Computed values

ordered Mg0.5Zn0.5Se (P3m1) by PET-MAD-S 1.6+D3(BJ) (machine-learned potential) → E_form -1.14 eV atom⁻¹
TiRuCN (P3m1) by r2SCAN → E_form -0.34 eV atom⁻¹
SrPbW2O8 (I-4) by PBEsol → E_form -2.33 eV atom⁻¹
SnGeO4 (Cmmm) by MS2 → E_form -1.83 eV atom⁻¹
ZrMoC2 (P-6m2) by PBEsol → E_form -0.47 eV atom⁻¹
SiC (P-6m2) by PBEsol → E_form 0.96 eV atom⁻¹; vs observed: SiC (β, cubic, F-43m): formation enthalpy -65.3 kJ/mol, or -0.338 eV/atom (298 K)
RbLuS2 (R-3m) by LDA (remark: doubtful: it includes the strain energy of another functional's geometry) → E_form -1.97 eV atom⁻¹
NaAlGe (P4/nmm) by PW91 → E_form -0.22 eV atom⁻¹
ordered CuI0.25Cl0.75 (P-43m) by PBE → E_form -0.36 eV atom⁻¹
CdZn2SeTe2 (I-4m2) by PBE → E_form -0.42 eV atom⁻¹
Mo2AsSb (P-6m2) by PBE (remark: doubtful: it includes the strain energy of another functional's geometry) → E_form 0.15 eV atom⁻¹
Hf2ZrC3 (I4/mmm) by rSCAN → E_form -1.14 eV atom⁻¹